First-principles data

## O vacancy with 2 N in place of 2 O beside it near the interface of monoclinic HfO2(001) on amorphous SiO2, 0.2 Å into the monoclinic HfO2 from interface 1
TASK results
remark: one site in one model; a metastable level in HSE06; involves a charge at which two N have bonded as N2 or its anion; the defect moves or rebonds away from this site; includes a wider rearrangement of the stack; the same calculation in HSE06 missed its lab check
Fermi level above the monoclinic HfO2 VBM at which charge states +3 and +2 have equal formation energy: 1.92 eV
Fermi level above the monoclinic HfO2 VBM at which charge states +2 and +1 have equal formation energy: 1.99 eV